First-principles data

Formula & Symmetry & Theory & Remark & Result \\
\hline
Sn2CdSe2Te & P3m1, no. 156 & r2SCAN meta-GGA & without LO-TO splitting & maximum zone-center phonon frequency (no LO-TO splitting) 149 cm-1 \\
ordered ZnSe0.2Te0.8 & R3m, no. 160 & HSE06 hybrid DFT & - & calculated bandgap 1.66 eV \\
ordered CrSn1.5Ge0.5 & Amm2, no. 38 & HSE06 hybrid DFT & - & vt (polycrystal) 2.988 km s⁻¹; Debye temperature ΘD from the average sound velocity 382.9 K \\
PdPtHf2 & Amm2, no. 38 & BEEF-vdW & - & E_form -0.85 eV/atom \\